Computed values

[PBEsol] tetragonal MnFeNi₁₄ (P4/mmm), V(Ni)⁰ defect (site 1 of 5), calculated in a cell of 32 atoms: electronic density of states near the Fermi level (within about 0.4 eV) = 1.285 states/eV per atom, near-EF spin polarization = -43.23 %, net μ_spin per cell = 28.16 μ_B, maximum local spin moment = 2.995 μ_B
[BLYP] PtPdSi2 (Pmc21), Ge substituting for Si (next to 2 Pd, 4 Pt and 2 Si), 12.5% Ge: electronic density of states near the Fermi level (within about 0.4 eV) = 0.264 states/eV per atom
[HISS] tetragonal Zr₂Cu₂Si₂AsP (P4mm), Cuᵢ⁰ defect, calculated in a cell of 32 atoms: electronic density of states near the Fermi level (within about 0.4 eV) = 0.164 states/eV per atom
[PBEsol] trigonal HfTaCN (P3m1), B(C) defect, 1 of 9 replaced: electronic density of states near the Fermi level (within about 0.4 eV) = 0.203 states/eV per atom
[HSE06] hexagonal RuIr (P-6m2), Ni(Ir) defect (next to 12 Ir), 25% Ni doping: electronic density of states near the Fermi level (within about 0.4 eV) = 0.685 states/eV per atom
[rMS-RPBEl] trigonal Nb₃CrAl₂C₂ (P3m1), Zn(Al) defect (15-fold site), 1 of 8 replaced: electronic density of states near the Fermi level (within about 0.4 eV) = 0.445 states/eV per atom
[r2SCAN] Co2B (I4/mcm), Zn substituting for Co, 1 in 16: electronic density of states near the Fermi level (within about 0.4 eV) = 0.659 states/eV per atom, near-EF spin polarization = -60.40 %, net μ_spin per cell = 18.67 μ_B, maximum local spin moment = 1.521 μ_B
[r²SCAN+SOC] hexagonal Y₂Rh₃Si (P6₃/mmc), V(Rh)⁰ defect, calculated in a cell of 36 atoms: electronic density of states near the Fermi level (within about 0.4 eV) = 0.513 states/eV per atom
[PBEsol] triclinic SnSi₆C₂Ge₅ (P1): electronic density of states near the Fermi level (within about 0.4 eV) = 0.112 states/eV per atom
[r2SCAN] HfZr7N8 (P-6m2), C substituting for N (site 2 of 4), 12.5% C: electronic density of states near the Fermi level (within about 0.4 eV) = 0.249 states/eV per atom
[PBEsol] hexagonal Sc₁₀Ga₃As₃ (P-62m): electronic density of states near the Fermi level (within about 0.4 eV) = 0.757 states/eV per atom
[PBEsol] monoclinic Cu₄Ge₂SeSTe₄ (Cm): electronic density of states near the Fermi level (within about 0.4 eV) = 0.297 states/eV per atom, mixing enthalpy with respect to Imm2 Cu₂GeSeTe₂ and Imm2 Cu₂GeSTe₂ = 1.277 meV per atom
[HSE06] hexagonal Nb₃S₄ (P6₃/m), Co(Nb) defect, 1 of 12 replaced: electronic density of states near the Fermi level (within about 0.4 eV) = 0.262 states/eV per atom, near-EF spin polarization = 1.03 %, net μ_spin per cell = 2.009 μ_B, maximum local spin moment = 2.021 μ_B
[LDA] tetragonal Fe₂TlS₂ (I4/mmm), Co(Fe) defect, 1 of 10 replaced: electronic density of states near the Fermi level (within about 0.4 eV) = 0.603 states/eV per atom
[PBEsol] tetragonal VMoO₅ (P4/n), Fe(Mo) defect, 1 of 4 replaced: electronic density of states near the Fermi level (within about 0.4 eV) = 0.121 states/eV per atom, near-EF spin polarization = -55.16 %, net μ_spin per cell = 4 μ_B, maximum local spin moment = 3.301 μ_B
[r²SCAN+rVV10] tetragonal ScCoFeGe₂ (I-4m2), Ni(Fe) defect, 1 of 5 replaced: electronic density of states near the Fermi level (within about 0.4 eV) = 0.599 states/eV per atom
[MS1] monoclinic SrIrZnO₅ (C2/c), Sr(Zn)⁰ defect, calculated in a cell of 32 atoms (remark: doubtful: the cells may be in different spin or electronic states, so their differences needn't come from the stated change): electronic density of states near the Fermi level (within about 0.4 eV) = 0.491 states/eV per atom, near-EF spin polarization = -3.54 %, net μ_spin per cell = 6.764 μ_B, maximum local spin moment = 1.263 μ_B
[r2SCAN] Na2NbF6 (P42/mnm), Sn substituting for Nb, 1 in 4: electronic density of states near the Fermi level (within about 0.4 eV) = 0.653 states/eV per atom
[r2SCAN] monoclinic Zr₃Sc₅Pb₈ (Cm): electronic density of states near the Fermi level (within about 0.4 eV) = 0.549 states/eV per atom, mixing enthalpy with respect to Pnma ScPb and Pnma ZrPb = -3.481 meV per atom
[HISS] tetragonal CoAl₄ (I4/mmm): electronic density of states near the Fermi level (within about 0.4 eV) = 0.303 states/eV per atom
[AM05] hexagonal BaAlGe (P-6m2), Ge(Al)⁰ defect, calculated in a cell of 24 atoms: electronic density of states near the Fermi level (within about 0.4 eV) = 0.512 states/eV per atom
[PBEsol] orthorhombic TiCoGe (Pnma): electronic density of states near the Fermi level (within about 0.4 eV) = 0.767 states/eV per atom
[HSE06] Heusler LiRhGa₂: electronic density of states near the Fermi level (within about 0.4 eV) = 0.281 states/eV per atom
[r2SCAN] monoclinic SrMg₅Sn₂O (Cm): electronic density of states near the Fermi level (within about 0.4 eV) = 0.259 states/eV per atom, largest normal-mode wavenumber at the simulation cell's Brillouin-zone center = 329.5 cm-1, mixing enthalpy with respect to P-3m1 Sr₆Sn₂O and P-3m1 Mg₆Sn₂O = 59.96 meV per atom
[PBEsol] cubic antiperovskite Fe₃ZnC, Ga(Zn) defect, 1 of 8 replaced: electronic density of states near the Fermi level (within about 0.4 eV) = 0.841 states/eV per atom, near-EF spin polarization = -44.33 %, net μ_spin per cell = 31.11 μ_B, maximum local spin moment = 1.341 μ_B
[OFR2] CaNi2Zn3 (P6/mmm), Sn substituting for Zn (site 1 of 2), 11.1% Sn: electronic density of states near the Fermi level (within about 0.4 eV) = 0.510 states/eV per atom
[PBEsol] orthorhombic Sr₄MoAlO₈ (Cmmm), Moᵢ⁰ defect, calculated in a cell of 28 atoms: electronic density of states near the Fermi level (within about 0.4 eV) = 0.276 states/eV per atom, near-EF spin polarization = 65.32 %, net μ_spin per cell = 7.998 μ_B
[r²SCAN+SOC] tetragonal La₂Au₃Zn₄Ga (P-4m2), Au(La)⁰ defect, calculated in a cell of 30 atoms: electronic density of states near the Fermi level (within about 0.4 eV) = 0.491 states/eV per atom
[r2SCAN] hexagonal Hf₃Rh₂Al₃ (P-62m), In(Al) defect, 1 of 9 replaced: electronic density of states near the Fermi level (within about 0.4 eV) = 0.450 states/eV per atom
[HSE06] hexagonal Ca₂Zn₂SiGe (P-6m2), V(Ca)⁰ defect, calculated in a cell of 24 atoms: electronic density of states near the Fermi level (within about 0.4 eV) = 0.339 states/eV per atom
[r2SCAN] tetragonal Pt₂Ni₃Al₅ (P4/mmm), Pt(Al)⁰ defect (site 3 of 3), calculated in a cell of 40 atoms: electronic density of states near the Fermi level (within about 0.4 eV) = 0.422 states/eV per atom
[HSE06] tetragonal FeCo₃Ga₄ (P4/mmm), Al(Ga) defect (next to 4 Co and 4 Fe), 25% Al doping: electronic density of states near the Fermi level (within about 0.4 eV) = 0.352 states/eV per atom, near-EF spin polarization = -38.15 %, net μ_spin per cell = 5.983 μ_B, maximum local spin moment = 2.802 μ_B